Calculated properties

At the DFT-r2SCAN level, tetragonal Zn₁₂CuPd₃ [No. 123] shows a DOS at EF of 0.27 per eV per atom.
At the DFT-r2SCAN level, tetragonal Ru₅Hf₂B₂Sb [No. 127] shows a DOS at EF of 0.29 per eV per atom.
According to DFT-r2SCAN, Ti6TaBi [Amm2] has a DOS at EF of 0.88 per eV per atom.
At the DFT-r2SCAN level, tetragonal CoYLa₂Sr [No. 123] shows a DOS at EF of 0.91 per eV per atom.
At the DFT-r2SCAN level, hexagonal CuNi₆Fe [No. 187] shows a DOS at EF of 0.63 per eV per atom.
At the DFT-r2SCAN level, tetragonal Ga₂ZnCu₄Ti [No. 123] shows a DOS at EF of 0.32 per eV per atom.
According to DFT-r2SCAN, monoclinic In₂Pt₂Pd₅ [No. 12] has a DOS at EF of 0.47 per eV per atom.
According to DFT-r2SCAN, CaCu3Ga2 [Cmcm] has a DOS at EF of 0.34 per eV per atom.
At the DFT-r2SCAN level, Mn5Ge [Cmmm] shows a DOS at EF of 0.66 per eV per atom.
At the DFT-r2SCAN level, orthorhombic GaZrFe₂ [No. 51] shows a DOS at EF of 0.57 per eV per atom.
According to r²SCAN+rVV10, orthorhombic LaTe₂ (lanthanum ditelluride) [No. 28] has a DOS at EF of 0.092 per eV per atom.
At the DFT-r2SCAN level, HfV4Mo5 [P4/mmm] shows a DOS at EF of 0.88 per eV per atom.